First-principles data

| Crystal | Symmetry | Case | Method | Remark | ΔE relative to the ferromagnetic (FM) start [meV per Ni atom] |
|---|---|---|---|---|---|
| nickel (Ni) | - | nonmagnetic calculation | DFT-LDA | - | 47.68 |
| PdNi$_{2}$ | Immm | ↑↓↑↓ spin stacking of (010) planes | DFT (PBEsol) | doubtful: it includes the strain energy of another functional's geometry | 68.93 |
| NiPt | P3m1 | nonmagnetic calculation | revPBE | - | 69.42 |